First-principles data

According to r2SCAN meta-GGA, monoclinic Ga2Mg8Sn [C2/m, monoclinic] has a color coordinate L* of 89, an a* coordinate in CIELAB color space of -1, a CIELAB b* of -2 and a C*ab of 2.
At the r²SCAN+rVV10 level, monoclinic CoPt2Te6 [C2/m, monoclinic] shows a computed electronic band gap Eg with SOC included of 0.00 eV.
At the r²SCAN+U level, orthorhombic O7UY3 [Cmcm, orthorhombic] shows a NN U–O separation of 2.10 Å and a NN Y–O separation of 2.23 Å.
According to r2SCAN meta-GGA, Sc5Co2As [I4/mcm] has a N(EF) of 0.82 per eV per atom.